First-principles data

GGA-PBEsol gives KNiCoSe2 (space group I-4m2) a bulk modulus B0 of 45 GPa. r²SCAN gives Sc2Mn3Si (space group P6_3/mmc) a theoretical E_gap of 0.00 eV. r²SCAN+rVV10 predicts that Hf2Te5 (space group C2/m) has a density of 7.48 g/cc, an energy relative to competing phases of 27 meV per atom, a cohesive energy of the solid of 4.52 eV atom⁻¹ and a D(EF) of 0.05 per eV per atom. r²SCAN+U gives Ni2Al2O5 (space group P-1) a maximum local moment m_max of 1.68 μB, a μ0M of 0.00 T and an energetic preference for ferromagnetism over the lowest-lying alternative ordering of -62.2 meV per magnetic atom. r²SCAN+rVV10 gives CeFe3CoGe (space group P3m1) a total magnetic moment per atom of 0.00 Bohr magnetons per atom. r²SCAN gives Hf3Co4Al (space group P4/mmm) a maximum local moment m_max of 1.19 μB, a μ0M of 0.30 T, an absolute DOS spin polarization at EF of 89 % and an energetic preference for ferromagnetism over the lowest-lying alternative ordering of 64 meV per magnetic atom. r²SCAN+rVV10 gives AlTiSe3 (space group Pm) a theoretical Eg (direct) of 0.15 eV. r²SCAN+rVV10 predicts that BaMgSb2 (space group Pnma) has a cell volume per atom of 32.4 Å^3/atom.